{"compound": "rhombohedral Fe2Ni3", "space_group": "#166", "method": "DFT (PBEsol)", "V/N [Å³/atom]": 10.7}
{"compound": "δ′-dititanium nitride", "system": "neutral N vacancy defect, 30-atom supercell, Ti-rich conditions", "method": "DFT (PBEsol)", "remark": "doubtful: it includes the strain energy of another functional's geometry", "energy of formation [eV]": 0.62}
{"compound": "AlB2-type yttrium diboride", "space_group": "#191", "method": "DFT (r2SCAN)", "electronic density of states near the Fermi level (within about 0.4 eV) [states/eV per atom]": 0.284}
{"compound": "trigonal NbWSSe3", "space_group": "#156", "system": "As atom occupying a Se lattice site (site 1 of 3), 1 of 12 replaced", "method": "PET-OMAD-S (machine-learned potential)", "remark": "doubtful: it includes the strain energy of another functional's geometry", "substitutional energy [eV]": 1.54}